Compound, Space group, System, lab value, Method, Remark, Result
Pd2NiGe4, "R-3m, #166", -, -, MACE-MPA-0 (machine-learned potential), -, bulk elastic modulus 105 GPa
CuZnGaSe3, "Cm, #8", -, -, PET-OMat-S+D3(BJ) (machine-learned potential), -, formation energy -0.49 eV atom⁻¹
MoAs2 (molybdenum diarsenide), "C2/m, #12", uniaxial [001] strain of +3%, -, DFT-r2SCAN, -, largest Mo–ligand distance in the first coordination shell 3.300 Å; mean transverse normal strain -0.754 %
Rh7Ga, "Fm-3m, #225", lattice parameters set to Co7Ga values, -, PBEsol+DMFT, -, maximum long-time d-shell magnetic moment in the paramagnetic phase 0.070 μ_B; largest equal-time local magnetic moment of any d shell 1.304 μ_B; m*/m_band 1.135
Ca2ZnSi, Amm2, -, -, DFT-PBEsol, -, electron-phonon resistivity at 300 K 33.8 uOhm cm
TaGeP, P4/nmm, -, -, WC, -, formation energy -0.52 eV atom⁻¹
D03-ordered triiron aluminide, -, -1% (001) biaxial strain, "unstrained Fe3Al (Fm-3m): band gap 0 eV (metallic, no gap)", HSE12s, -, calculated Eg 0.00 eV
SrCuSn, P63/mmc, -, -, r²SCAN+D3(BJ)-ATM, -, "near-Fermi-level density of states (DOS, window half-width ≈ 0.2 eV) 0.826 states/eV per atom"
La2OSe2, "Ibam, #72", -, -, DFT-PBEsol, -, calculated minimum vertical band gap 0.922 eV
CaNiPdSi2, I-4m2, -, -, DFT-HSE06, -, calculated Eg 0.00 eV
InAl4P4Sb, R3m, "+3% uniaxial strain along [11-20], other dimensions held", -, DFT-r2SCAN, without LO-TO splitting, highest Γ-point phonon frequency 455 cm-1
LiZnSbO4, "I-4, #82", -, -, DFT-PBEsol, -, formation energy -1.49 eV atom⁻¹
Zr2As, P-62m, -, -, BEEF-vdW, -, "near-Fermi-level density of states (DOS, window half-width ≈ 0.2 eV) 0.894 states/eV per atom"
TaHf3C4, "Pm-3m, #221", -, -, DFT-r2SCAN, -, volume per atom 12.1 Å³ per atom
RbCuSe, "P-6m2, #187", -, -, vdW-DF, without LO-TO splitting, highest Γ-point phonon frequency 158 cm-1
C2BiSbO6, "R3m, #160", -, -, r²SCAN+D3(BJ), -, calculated Eg 2.07 eV
TiPtS4, "P-3m1, #164", -, -, HSE06+D3(BJ), -, calculated Eg 0.45 eV
EuGe2-type barium disilicide, -, uniaxial [0001] strain of -2.4%, "unstrained BaSi2 (orthorhombic, BaSi2 type, Pnma): band gap 1.3 eV (300 K, indirect; one of two listed values)", DFT-HSE06, -, calculated Eg 0.00 eV
Sr2Mg2PdPtSi4, "C222, #21", +1.5% (100) biaxial strain, -, DFT-r2SCAN, -, volume per atom 20.0 Å³ per atom
K2CdSiTe4, "I-42m, #121", -, -, DFT-PBEsol, doubtful, "relative permittivity εr (electronic contribution, averaged over directions) 7.351; static refractive index n(0) averaged over directions 2.711"
wurtzite indium antimonide, -, -1.5% (0001) biaxial strain, -, DFT-r2SCAN, -, total energy per atom referenced to zero strain 4.925 meV/atom; average in-plane stress (tensile positive) -1.536 GPa
NbRuNiAl, "I-4m2, #119", -, -, PET-OMat-S (machine-learned potential), without LO-TO splitting, highest Γ-point phonon frequency 321 cm-1
ordered In0.8Al0.2As0.8Sb0.2, "R3m, #160", -, -, PET-OMat-S (machine-learned potential), -, Voigt–Reuss–Hill shear modulus 23.77 GPa; aggregate Young's modulus Y (VRH) 60.99 GPa; C11 80.85 GPa; C12 29.98 GPa; C13 26.68 GPa; C33 93.08 GPa
BaPbSn2F8, "Imm2, #44", -, -, DFT-HSE06, -, volume per atom 18.9 Å³ per atom